Simulation summary

r2SCAN run on Si (Fd-3m), Zn on Si's site at the Lomer edge dislocation, Burgers vector 1/2⟨110⟩, line along ⟨110⟩, glide plane (001), core structure: 5/7 ring, one defect per 15.4 Å of line (remark: the crystal between the cell's cores is strongly sheared) finished: distance from Zn to its nearest atom (at the core, charge -2) = 2.42 Å, Löwdin charge of Zn (at the core, charge -2) = 1.22 e, distance of its best site from the core's centre (charge -2) = 3.0 Å, excess Voronoi volume of its best site in the clean core (charge -2) = 20.7 %
r2SCAN run on gallium arsenide (GaAs) (No. 216), interstitial Zn atom at the Ga-type core of the Frank partial of vacancy character, 1/3⟨111⟩ partial dislocation, line along ⟨110⟩, fault in the (111) plane, core configuration of lowest energy found, periodic images of the defect 16.0 Å apart along the line finished: distance from Zn to its nearest atom (in the bulk, charge +2) = 2.51 Å, Löwdin charge of Zn (in the bulk, charge +2) = 1.40 e